Simulation summary

amorphous InGaZnO4 of low density (5.24 g/cm³), O atom (bonded to 1 In, 1 Ga and 1 Zn at 1.80 to 2.05 Å), defect-free, quenched sample 4 by LAK on r²SCAN geometries (remark: such values missed their lab check; a learned potential made the glass) -> ¹⁷O QCC (C_Q) -4.99 MHz